When Ir2RhP3I5Cl (space group Cm) is calculated with r2SCAN+D3(BJ), the mean distance from Rh to its 6 nearest neighbours is 2.546 Å and the mean distance from Ir to its 6 nearest neighbours is 2.528 Å.